Computed values

Formula, Method, Remark, Result
amorphous Fe42B35Ni23, r2SCAN, a learned potential made the glass, gravimetric density 7.318 g cm⁻³; average number of nearest neighbors per atom 11.8; average bond length 2.357 Å; E_form -0.0659 eV per atom
"amorphous Fe–Co–B (70 at.% Fe, 9 at.% Co and 21 at.% B)", r2SCAN, a learned potential made the glass, gravimetric density 7.441 g cm⁻³; average number of nearest neighbors per atom 12.2; average bond length 2.460 Å; E_form 0.0121 eV per atom
amorphous Pb50Bi40Ba10 oxide, r2SCAN+rVV10, a learned potential made the glass, gravimetric density 7.870 g cm⁻³; E-modulus 31.1 GPa; average cation coordination number 4.34; average bond length 2.336 Å; E_form -1.38 eV per atom
amorphous NiWB (atomic ratio Ni:W:B = 50:30:20), r2SCAN, a learned potential made the glass, gravimetric density 12.82 g cm⁻³; average number of nearest neighbors per atom 12.0; average bond length 2.506 Å; E_form 0.0172 eV per atom
amorphous BAlCaOx (B:Al:Ca = 50:36:14), r2SCAN+rVV10, a learned potential made the glass, gravimetric density 2.493 g cm⁻³; E-modulus 77.7 GPa; average cation coordination number 4.04; average bond length 1.775 Å; E_form -2.91 eV per atom
amorphous As7Ge7Te63S23, r2SCAN+rVV10, a learned potential made the glass, gravimetric density 4.916 g cm⁻³; E-modulus 18.2 GPa; average number of nearest neighbors per atom 2.36; average bond length 2.609 Å; E_form 0.0289 eV per atom
amorphous silica, r2SCAN+rVV10, a learned potential made the glass, gravimetric density 2.171 g cm⁻³; average cation coordination number 4.01; average bond length 1.621 Å; E_form -2.97 eV per atom
amorphous Ge30Te36Se34, r2SCAN+rVV10, a learned potential made the glass, gravimetric density 4.840 g cm⁻³; E-modulus 18.7 GPa; average number of nearest neighbors per atom 2.63; average bond length 2.525 Å; E_form -0.0652 eV per atom
amorphous As50Se50, r2SCAN+rVV10, a learned potential made the glass, gravimetric density 4.455 g cm⁻³; E-modulus 16.9 GPa; average number of nearest neighbors per atom 2.50; average bond length 2.442 Å; E_form -0.00904 eV per atom
amorphous Al40.5Si33.5Mg26 oxide, a learned potential, -, specific mass 2.658 g cm⁻³; number density 79.24 atoms/nm³; average cation coordination number 4.326
"amorphous Si–Te–Se (21 at.% Si, 27 at.% Te and 52 at.% Se)", r2SCAN+rVV10, a learned potential made the glass, gravimetric density 4.157 g cm⁻³; E-modulus 14.2 GPa; average number of nearest neighbors per atom 2.45; average bond length 2.417 Å; E_form -0.202 eV per atom
amorphous Si37S63, r2SCAN+rVV10, a learned potential made the glass, gravimetric density 1.686 g cm⁻³; E-modulus 13.4 GPa; average number of nearest neighbors per atom 2.75; average bond length 2.157 Å; E_form -0.572 eV per atom